When non-crystalline As23Ge5Se72 is calculated with r²SCAN+rVV10 (remark: a learned potential made the glass), the specific heat capacity in the harmonic approximation at 100 K is 0.225 J g⁻¹ K⁻¹, the specific heat capacity in the harmonic approximation at 150 K is 0.267 J g⁻¹ K⁻¹, the specific heat capacity in the harmonic approximation at 200 K is 0.287 J g⁻¹ K⁻¹, the specific heat capacity in the harmonic approximation at 250 K is 0.298 J g⁻¹ K⁻¹, the specific heat capacity in the harmonic approximation at 300 K is 0.305 J g⁻¹ K⁻¹ and the specific heat capacity in the harmonic approximation at 400 K is 0.312 J g⁻¹ K⁻¹.
When non-crystalline Si77H12N11 (2.251 g/cc) is calculated with r²SCAN+rVV10 (remark: a learned potential made the glass), the specific heat capacity in the harmonic approximation at 100 K is 0.290 J g⁻¹ K⁻¹, the specific heat capacity in the harmonic approximation at 150 K is 0.464 J g⁻¹ K⁻¹, the specific heat capacity in the harmonic approximation at 200 K is 0.598 J g⁻¹ K⁻¹, the specific heat capacity in the harmonic approximation at 250 K is 0.696 J g⁻¹ K⁻¹, the specific heat capacity in the harmonic approximation at 300 K is 0.768 J g⁻¹ K⁻¹ and the specific heat capacity in the harmonic approximation at 400 K is 0.860 J g⁻¹ K⁻¹.
When amorphous Co55B22Al18Sc5 is calculated with r²SCAN (remark: a learned potential made the glass), the specific heat capacity in the harmonic approximation at 100 K is 0.232 J g⁻¹ K⁻¹, the specific heat capacity in the harmonic approximation at 150 K is 0.345 J g⁻¹ K⁻¹, the specific heat capacity in the harmonic approximation at 200 K is 0.418 J g⁻¹ K⁻¹, the specific heat capacity in the harmonic approximation at 250 K is 0.466 J g⁻¹ K⁻¹, the specific heat capacity in the harmonic approximation at 300 K is 0.497 J g⁻¹ K⁻¹ and the specific heat capacity in the harmonic approximation at 400 K is 0.535 J g⁻¹ K⁻¹.
When non-crystalline 27.4Ga2O3–38.2GeO2–34.4ZnO (mol%) is calculated with r²SCAN+rVV10 (remark: a learned potential made the glass), the specific heat capacity in the harmonic approximation at 500 K is 0.590 J g⁻¹ K⁻¹ and the specific heat capacity in the harmonic approximation at 600 K is 0.611 J g⁻¹ K⁻¹.
We ran r²SCAN+rVV10 on non-crystalline 44.2SnO2–39.5ZnO–16.3Ga2O3 (mol%) (remark: a learned potential made the glass) and found that its specific heat capacity in the harmonic approximation at 500 K is 0.507 J g⁻¹ K⁻¹ and its specific heat capacity in the harmonic approximation at 600 K is 0.523 J g⁻¹ K⁻¹.
We ran r²SCAN+rVV10 on non-crystalline 56.2Ta2O5–43.8ZrO2 (mol%) (remark: a learned potential made the glass) and found that its specific heat capacity in the harmonic approximation at 500 K is 0.381 J g⁻¹ K⁻¹ and its specific heat capacity in the harmonic approximation at 600 K is 0.395 J g⁻¹ K⁻¹.
We ran r²SCAN+rVV10 on non-crystalline B47N41H12 (2.816 g/cc) (remark: a learned potential made the glass; the glass is under strong stress) and found that its specific heat capacity in the harmonic approximation at 100 K is 0.108 J g⁻¹ K⁻¹, its specific heat capacity in the harmonic approximation at 150 K is 0.264 J g⁻¹ K⁻¹, its specific heat capacity in the harmonic approximation at 200 K is 0.453 J g⁻¹ K⁻¹, its specific heat capacity in the harmonic approximation at 250 K is 0.650 J g⁻¹ K⁻¹, its specific heat capacity in the harmonic approximation at 300 K is 0.838 J g⁻¹ K⁻¹ and its specific heat capacity in the harmonic approximation at 400 K is 1.16 J g⁻¹ K⁻¹.
We ran r²SCAN+rVV10 on non-crystalline 71SiO2–29B2O3 (mol%) (remark: a learned potential made the glass) and found that its specific heat capacity in the harmonic approximation at 100 K is 0.296 J g⁻¹ K⁻¹, its specific heat capacity in the harmonic approximation at 150 K is 0.444 J g⁻¹ K⁻¹, its specific heat capacity in the harmonic approximation at 200 K is 0.575 J g⁻¹ K⁻¹, its specific heat capacity in the harmonic approximation at 250 K is 0.688 J g⁻¹ K⁻¹, its specific heat capacity in the harmonic approximation at 300 K is 0.787 J g⁻¹ K⁻¹ and its specific heat capacity in the harmonic approximation at 400 K is 0.945 J g⁻¹ K⁻¹.
When a-Cu58Zr42 is calculated with r²SCAN (remark: a learned potential made the glass), the specific heat capacity in the harmonic approximation at 500 K is 0.326 J g⁻¹ K⁻¹ and the specific heat capacity in the harmonic approximation at 600 K is 0.328 J g⁻¹ K⁻¹.
When amorphous Hf87Lu13 oxynitride with 31% N is calculated with r²SCAN+rVV10 (remark: a learned potential made the glass), the specific heat capacity in the harmonic approximation at 100 K is 0.111 J g⁻¹ K⁻¹, the specific heat capacity in the harmonic approximation at 150 K is 0.160 J g⁻¹ K⁻¹, the specific heat capacity in the harmonic approximation at 200 K is 0.199 J g⁻¹ K⁻¹, the specific heat capacity in the harmonic approximation at 250 K is 0.228 J g⁻¹ K⁻¹, the specific heat capacity in the harmonic approximation at 300 K is 0.250 J g⁻¹ K⁻¹ and the specific heat capacity in the harmonic approximation at 400 K is 0.278 J g⁻¹ K⁻¹.
We ran r²SCAN+rVV10 on non-crystalline Sb15Se54S31 (remark: a learned potential made the glass) and found that its specific heat capacity in the harmonic approximation at 100 K is 0.238 J g⁻¹ K⁻¹, its specific heat capacity in the harmonic approximation at 150 K is 0.284 J g⁻¹ K⁻¹, its specific heat capacity in the harmonic approximation at 200 K is 0.308 J g⁻¹ K⁻¹, its specific heat capacity in the harmonic approximation at 250 K is 0.322 J g⁻¹ K⁻¹, its specific heat capacity in the harmonic approximation at 300 K is 0.330 J g⁻¹ K⁻¹ and its specific heat capacity in the harmonic approximation at 400 K is 0.339 J g⁻¹ K⁻¹.
When non-crystalline W53B37N5Ta5 is calculated with r²SCAN (remark: a learned potential made the glass), the specific heat capacity in the harmonic approximation at 100 K is 0.0980 J g⁻¹ K⁻¹, the specific heat capacity in the harmonic approximation at 150 K is 0.128 J g⁻¹ K⁻¹, the specific heat capacity in the harmonic approximation at 200 K is 0.151 J g⁻¹ K⁻¹, the specific heat capacity in the harmonic approximation at 250 K is 0.167 J g⁻¹ K⁻¹, the specific heat capacity in the harmonic approximation at 300 K is 0.179 J g⁻¹ K⁻¹ and the specific heat capacity in the harmonic approximation at 400 K is 0.195 J g⁻¹ K⁻¹.
We ran r²SCAN on a-Zr68Nb22B10 (remark: a learned potential made the glass) and found that its specific heat capacity in the harmonic approximation at 500 K is 0.291 J g⁻¹ K⁻¹ and its specific heat capacity in the harmonic approximation at 600 K is 0.293 J g⁻¹ K⁻¹.
When non-crystalline 85.2La2O3–14.8HfO2 (mol%) is calculated with r²SCAN+rVV10 (remark: a learned potential made the glass), the specific heat capacity in the harmonic approximation at 500 K is 0.358 J g⁻¹ K⁻¹ and the specific heat capacity in the harmonic approximation at 600 K is 0.364 J g⁻¹ K⁻¹.
When non-crystalline Ge50As14Te26Se10 is calculated with r²SCAN+rVV10 (remark: a learned potential made the glass), the specific heat capacity in the harmonic approximation at 100 K is 0.204 J g⁻¹ K⁻¹, the specific heat capacity in the harmonic approximation at 150 K is 0.240 J g⁻¹ K⁻¹, the specific heat capacity in the harmonic approximation at 200 K is 0.257 J g⁻¹ K⁻¹, the specific heat capacity in the harmonic approximation at 250 K is 0.266 J g⁻¹ K⁻¹, the specific heat capacity in the harmonic approximation at 300 K is 0.271 J g⁻¹ K⁻¹ and the specific heat capacity in the harmonic approximation at 400 K is 0.277 J g⁻¹ K⁻¹.
We ran r²SCAN on amorphous Co60Hf19Nb16Si5 (remark: a learned potential made the glass) and found that its specific heat capacity in the harmonic approximation at 100 K is 0.179 J g⁻¹ K⁻¹, its specific heat capacity in the harmonic approximation at 150 K is 0.228 J g⁻¹ K⁻¹, its specific heat capacity in the harmonic approximation at 200 K is 0.252 J g⁻¹ K⁻¹, its specific heat capacity in the harmonic approximation at 250 K is 0.265 J g⁻¹ K⁻¹, its specific heat capacity in the harmonic approximation at 300 K is 0.273 J g⁻¹ K⁻¹ and its specific heat capacity in the harmonic approximation at 400 K is 0.281 J g⁻¹ K⁻¹.
We ran r²SCAN+rVV10 on non-crystalline 65.8TiO2–20.8Ta2O5–13.4Al2O3 (mol%) (remark: a learned potential made the glass) and found that its specific heat capacity in the harmonic approximation at 500 K is 0.561 J g⁻¹ K⁻¹ and its specific heat capacity in the harmonic approximation at 600 K is 0.584 J g⁻¹ K⁻¹.
When non-crystalline 64.2SnO2–25.8In2O3–10.1WO3 (mol%) is calculated with r²SCAN+rVV10 (remark: a learned potential made the glass), the specific heat capacity in the harmonic approximation at 100 K is 0.157 J g⁻¹ K⁻¹, the specific heat capacity in the harmonic approximation at 150 K is 0.229 J g⁻¹ K⁻¹, the specific heat capacity in the harmonic approximation at 200 K is 0.286 J g⁻¹ K⁻¹, the specific heat capacity in the harmonic approximation at 250 K is 0.328 J g⁻¹ K⁻¹, the specific heat capacity in the harmonic approximation at 300 K is 0.359 J g⁻¹ K⁻¹ and the specific heat capacity in the harmonic approximation at 400 K is 0.399 J g⁻¹ K⁻¹.
When amorphous La40Ti32Ta28 oxide is calculated with r²SCAN+rVV10 (remark: a learned potential made the glass), the specific heat capacity in the harmonic approximation at 100 K is 0.164 J g⁻¹ K⁻¹, the specific heat capacity in the harmonic approximation at 150 K is 0.239 J g⁻¹ K⁻¹, the specific heat capacity in the harmonic approximation at 200 K is 0.296 J g⁻¹ K⁻¹, the specific heat capacity in the harmonic approximation at 250 K is 0.338 J g⁻¹ K⁻¹, the specific heat capacity in the harmonic approximation at 300 K is 0.369 J g⁻¹ K⁻¹ and the specific heat capacity in the harmonic approximation at 400 K is 0.408 J g⁻¹ K⁻¹.
When non-crystalline B45N45C10 (1.925 g/cc) is calculated with r²SCAN+rVV10 (remark: a learned potential made the glass), the specific heat capacity in the harmonic approximation at 500 K is 1.33 J g⁻¹ K⁻¹ and the specific heat capacity in the harmonic approximation at 600 K is 1.48 J g⁻¹ K⁻¹.
We ran r²SCAN on a-W65Si35 (remark: a learned potential made the glass) and found that its specific heat capacity in the harmonic approximation at 100 K is 0.109 J g⁻¹ K⁻¹, its specific heat capacity in the harmonic approximation at 150 K is 0.140 J g⁻¹ K⁻¹, its specific heat capacity in the harmonic approximation at 200 K is 0.157 J g⁻¹ K⁻¹, its specific heat capacity in the harmonic approximation at 250 K is 0.168 J g⁻¹ K⁻¹, its specific heat capacity in the harmonic approximation at 300 K is 0.175 J g⁻¹ K⁻¹ and its specific heat capacity in the harmonic approximation at 400 K is 0.182 J g⁻¹ K⁻¹.
We ran r²SCAN+rVV10 on non-crystalline Sb34Ge31Te35 (remark: a learned potential made the glass) and found that its specific heat capacity in the harmonic approximation at 500 K is 0.227 J g⁻¹ K⁻¹ and its specific heat capacity in the harmonic approximation at 600 K is 0.228 J g⁻¹ K⁻¹.
We ran r²SCAN+rVV10 on non-crystalline Ga17Se83 (remark: a learned potential made the glass) and found that its specific heat capacity in the harmonic approximation at 500 K is 0.316 J g⁻¹ K⁻¹ and its specific heat capacity in the harmonic approximation at 600 K is 0.318 J g⁻¹ K⁻¹.
When amorphous Fe78B12Nb10 is calculated with r²SCAN (remark: a learned potential made the glass), the specific heat capacity in the harmonic approximation at 100 K is 0.228 J g⁻¹ K⁻¹, the specific heat capacity in the harmonic approximation at 150 K is 0.314 J g⁻¹ K⁻¹, the specific heat capacity in the harmonic approximation at 200 K is 0.362 J g⁻¹ K⁻¹, the specific heat capacity in the harmonic approximation at 250 K is 0.391 J g⁻¹ K⁻¹, the specific heat capacity in the harmonic approximation at 300 K is 0.409 J g⁻¹ K⁻¹ and the specific heat capacity in the harmonic approximation at 400 K is 0.429 J g⁻¹ K⁻¹.
We ran r²SCAN+rVV10 on amorphous Hf57Al31Ti6Zr6 oxide (remark: a learned potential made the glass) and found that its specific heat capacity in the harmonic approximation at 500 K is 0.420 J g⁻¹ K⁻¹ and its specific heat capacity in the harmonic approximation at 600 K is 0.436 J g⁻¹ K⁻¹.
We ran r²SCAN+rVV10 on non-crystalline 37.9Al2O3–48.3HfO2–13.8SiO2 (mol%) (remark: a learned potential made the glass) and found that its specific heat capacity in the harmonic approximation at 100 K is 0.146 J g⁻¹ K⁻¹, its specific heat capacity in the harmonic approximation at 150 K is 0.238 J g⁻¹ K⁻¹, its specific heat capacity in the harmonic approximation at 200 K is 0.317 J g⁻¹ K⁻¹, its specific heat capacity in the harmonic approximation at 250 K is 0.380 J g⁻¹ K⁻¹, its specific heat capacity in the harmonic approximation at 300 K is 0.429 J g⁻¹ K⁻¹ and its specific heat capacity in the harmonic approximation at 400 K is 0.495 J g⁻¹ K⁻¹.
When non-crystalline 57.5TiO2–27.6SiO2–7.5La2O3–7.5Nb2O5 (mol%) is calculated with r²SCAN+rVV10 (remark: a learned potential made the glass), the specific heat capacity in the harmonic approximation at 500 K is 0.693 J g⁻¹ K⁻¹ and the specific heat capacity in the harmonic approximation at 600 K is 0.723 J g⁻¹ K⁻¹.
We ran r²SCAN+rVV10 on non-crystalline Sb55In13Se32 (remark: a learned potential made the glass) and found that its specific heat capacity in the harmonic approximation at 100 K is 0.187 J g⁻¹ K⁻¹, its specific heat capacity in the harmonic approximation at 150 K is 0.209 J g⁻¹ K⁻¹, its specific heat capacity in the harmonic approximation at 200 K is 0.219 J g⁻¹ K⁻¹, its specific heat capacity in the harmonic approximation at 250 K is 0.224 J g⁻¹ K⁻¹, its specific heat capacity in the harmonic approximation at 300 K is 0.226 J g⁻¹ K⁻¹ and its specific heat capacity in the harmonic approximation at 400 K is 0.229 J g⁻¹ K⁻¹.
We ran r²SCAN+rVV10 on non-crystalline 63Ta2O5–37Ga2O3 (mol%) (remark: a learned potential made the glass) and found that its specific heat capacity in the harmonic approximation at 100 K is 0.143 J g⁻¹ K⁻¹, its specific heat capacity in the harmonic approximation at 150 K is 0.210 J g⁻¹ K⁻¹, its specific heat capacity in the harmonic approximation at 200 K is 0.261 J g⁻¹ K⁻¹, its specific heat capacity in the harmonic approximation at 250 K is 0.300 J g⁻¹ K⁻¹, its specific heat capacity in the harmonic approximation at 300 K is 0.330 J g⁻¹ K⁻¹ and its specific heat capacity in the harmonic approximation at 400 K is 0.370 J g⁻¹ K⁻¹.
We ran r²SCAN+rVV10 on non-crystalline Si83H10N7 (2.344 g/cc) (remark: a learned potential made the glass) and found that its specific heat capacity in the harmonic approximation at 100 K is 0.291 J g⁻¹ K⁻¹, its specific heat capacity in the harmonic approximation at 150 K is 0.459 J g⁻¹ K⁻¹, its specific heat capacity in the harmonic approximation at 200 K is 0.590 J g⁻¹ K⁻¹, its specific heat capacity in the harmonic approximation at 250 K is 0.685 J g⁻¹ K⁻¹, its specific heat capacity in the harmonic approximation at 300 K is 0.753 J g⁻¹ K⁻¹ and its specific heat capacity in the harmonic approximation at 400 K is 0.839 J g⁻¹ K⁻¹.
We ran r²SCAN+rVV10 on non-crystalline 38.1Ta2O5–41.3HfO2–11.9Al2O3–8.7Nb2O5 (mol%) (remark: a learned potential made the glass) and found that its specific heat capacity in the harmonic approximation at 500 K is 0.384 J g⁻¹ K⁻¹ and its specific heat capacity in the harmonic approximation at 600 K is 0.399 J g⁻¹ K⁻¹.
When non-crystalline 70.3ZnO–21.6WO3–8.1Ga2O3 (mol%) is calculated with r²SCAN+rVV10 (remark: a learned potential made the glass), the specific heat capacity in the harmonic approximation at 100 K is 0.205 J g⁻¹ K⁻¹, the specific heat capacity in the harmonic approximation at 150 K is 0.284 J g⁻¹ K⁻¹, the specific heat capacity in the harmonic approximation at 200 K is 0.342 J g⁻¹ K⁻¹, the specific heat capacity in the harmonic approximation at 250 K is 0.386 J g⁻¹ K⁻¹, the specific heat capacity in the harmonic approximation at 300 K is 0.419 J g⁻¹ K⁻¹ and the specific heat capacity in the harmonic approximation at 400 K is 0.462 J g⁻¹ K⁻¹.